* Mg14NiSn (P-6m2), V_Mg^{0} defect (next to 10 Mg and 2 Sn), 32-site supercell, all Δμ = 0 relative to the elemental phases: r2SCAN (remark: doubtful: it includes the strain energy of another functional's geometry) E_f 0.8 eV
* Mg2C (Fm-3m), (110) surface, 15.3 Å film: PBEsol surface energy per unit area 1.4 J/m2
* Zr2TiIr2RhIn3 (Amm2): r2SCAN ρ 10.78 g/cm³, average nearest-neighbor distance 2.736 angstrom, cell parameter a 3.207 angstrom, b-axis length 13.13 angstrom, lattice parameter c 7.771 angstrom, mean bond length at the Zr site for 13-fold coordination 3.040 angstrom
* SrCaMnSe3 (Cmcm), V_Se^{0} defect (6-fold site), 36-site supercell, all Δμ = 0 relative to the elemental phases: r2SCAN (remark: not the ground state) E_f 4.5 eV
* ScGa2AlN4 (Pm): PBEsol formation enthalpy -1.1 eV atom⁻¹
* Sc2Zn3Si (Fmmm), V_Sc^{0} defect (next to 2 Sc, 2 Si and 10 Zn), simulation box of 36 atoms: r2SCAN DOS near EF (about ±0.4 eV) 0.496 states/eV per atom
* Au8Ga2Sb (C2/m): rev-vdW-DF2 calculated band gap 0.0 eV
* Mn4Fe2PtNi3 (P4mm), (110) facet, d_slab = 6.0 Å: HISS (remark: doubtful: it includes the strain energy of another functional's geometry) surface energy per unit area 1.4 J/m2
* Sc2AuGa3 (P3m1): PBEsol average volume per atom 18 Å^3/atom
* Al2B4N3P3 (C222), neutral N vacancy (next to 2 B), 48-atom cell: PBEsol calculated largest energy gap near the Fermi level 0.525 eV, calculated gap between the highest occupied and lowest unoccupied levels 0.000 eV
* SrCa5S6 (C2/m), (010) facet, d_slab = 6.0 Å: r2SCAN conduction band minimum below the vacuum level 2.5 eV
* Ti3Co (Cmcm), V_Ti^{0} defect (14-fold site), simulation box of 24 atoms: r²SCAN+rVV10 DOS near EF (about ±0.4 eV) 1.210 states/eV per atom